Computed values

At the HSEsol level, the OsAl(110) surface [Pm-3m, cubic] (8.5 Å thick) shows a work function of 4.96 eV.

At the GGA-PBEsol level, the (110) surface of CrFeSi [F-43m] (16.8 Å film) shows a work function of 4.73 eV.

According to HSE, the (100) surface of NbCu2 [I4/mmm] (4.1 Å film) has a work function of 4.24 eV.

At the GGA-PBEsol level, the Hf2Zr2Nb3N7(001) surface [C2/m, monoclinic] (14.0 Å thick) shows a work function of 2.81 eV.

At the HSE level, the (010) surface of LaY5Bi6 [C2/m] (20.0 Å film) shows a work function of 3.93 eV.

At the r2SCAN+D3(BJ) level, the Ru3RhPt2(11-20) surface [P3m1, trigonal] (4.1 Å thick) shows a work function of 4.79 eV.

At the r²SCAN level, the SrMnSb2(101) surface [P4/nmm, tetragonal] (12.2 Å thick) (remark: not the ground state; doubtful) shows a work function of 4.17 eV.

At the DFT-LDA level, the Zr2BiO2(101) surface [I4/mmm, tetragonal] (3.5 Å thick) shows a work function of 3.45 eV.

According to DFT-LDA, the Zr3SnN(100) surface [Cmcm, orthorhombic] (5.1 Å thick) has a work function of 3.36 eV.

At the HSE level, the Y5RuIr4(110) surface [P4/mmm, tetragonal] (9.6 Å thick) shows a work function of 3.64 eV.

According to GGA-PBEsol, the La3RhIn3Sn2(10-10) surface [P-62m, hexagonal] (19.9 Å thick) has a work function of 3.25 eV.

According to HSE12, the Sn2MnTe4(100) surface [C2/m, monoclinic] (13.5 Å thick) (remark: doubtful: this k-mesh is coarse for a metal) has a work function of 4.73 eV.

At the GGA-PBEsol level, the Ag3Cu4(11-20) surface [R-3m, rhombohedral] (5.5 Å thick) (remark: doubtful: the k-mesh, or the interpolation on it, may be too coarse) shows a work function of 4.39 eV.

According to GGA-PBEsol, the Hf6CN2(11-20) surface [P-31m, trigonal] (11.1 Å thick) has a work function of 3.31 eV.

According to HISS, a (001) film of YPt4Ge (about 14 Å thick (on the ordered crystal's own axes), with Sc for the outermost Y) has a work function of 4.39 eV.

At the PBEsol+SOC level, an atomically thin sheet of Zr3VS8 [R-3m, rhombohedral] (thickness 1 layer) shows a work function of 5.94 eV.

At the GGA-PBEsol level, the TaCo3(100) surface [I4/mmm, tetragonal] (5.4 Å thick) shows a work function of 4.65 eV.

At the HSE03 level, a film with its surfaces parallel to the (100) planes of PdAgF4 (approximately 11 Å in thickness, {110}-oriented in the parent tetragonal frame, chlorine in place of the outermost fluorine) shows a work function of 6.18 eV.

At the HSE level, the (010) surface of Nb3As2P [Imm2] (10.2 Å film) shows a work function of 4.75 eV.

At the r2SCAN+rVV10 level, the Zr3MnAl3Si2(10-10) surface [P-62m, hexagonal] (11.4 Å thick) shows a work function of 3.72 eV.

At the DFT-LDA level, the Ni8InSn2(001) surface [Immm, orthorhombic] (5.5 Å thick) shows a work function of 4.97 eV.

According to GGA-PBEsol, a film with its surfaces parallel to the (100) planes of Pd2Au2Bi (thickness ≈ 14 Å, indices referred to the ordered cell, Cu substituted for the outermost Au) has a work function of 4.60 eV.

According to DFT-LDA, a film with its surfaces parallel to the (11-20) planes of MgIr2Zn6 (approximately 7 Å in thickness, {10-10}-oriented in the parent hexagonal frame, indium in place of the outermost zinc) has a work function of 4.39 eV.

According to r²SCAN, the Sc5CN4(001) surface [I4/m, tetragonal] (4.5 Å thick) has a work function of 3.97 eV.